First-principles data

r2SCAN+rVV10 gives SiH$_4$ on Si$_{0.5}$Ge$_{0.5}$(100) with Si–OH and Ge–H on every dimer, arranged on alternate sides of the row (molecularly adsorbed at 0.82 per nm²) (remark: one random arrangement of the alloy) a deformation energy of the substrate of 0.01 eV, an adsorbate preparation energy of 0.02 eV, a ΔE$_{int}$ of the deformed adsorbate and slab of -0.32 eV, a non-local dispersion part of the adsorption energy of -0.16 eV, a zero-point vibrational energy difference upon adsorption of 0.06 eV and a highest harmonic vibrational frequency of the adsorbate of 2256 1/cm.
scalar-relativistic r2SCAN predicts that an isolated neutral Ge–Ba atom pair (lowest-energy state found, μ > 0 for Ba(δ+) polarity) has a dipole moment at a separation of 2.2 Å of 7.63 D, a dipole moment at a separation of 2.4 Å of 6.55 D and a dipole moment at a separation of 2.6 Å of 7.80 D.
RPBE on rescaled r2SCAN geometries predicts that a free-standing 1.83 nm thick (110) film of Al [Fm-3m] (13 atomic layers) has an electronic density of states at the Fermi energy, N(E$_F$) of 0.430 states/(eV atom).
RPA+rSE@PBEsol//r2SCAN+rVV10 predicts that HCl adsorbed on fluorinated rutile TiO2(110), with 5.2 terminal F and 5.2 bridging F per nm² (coverage 0.87 per nm², intact) (remark: not checked against measurements; depends on the slab's thickness; the surface is metastable, as it has a lower form) has a ΔE$_{ads}$ (negative means binding) of -0.22 eV.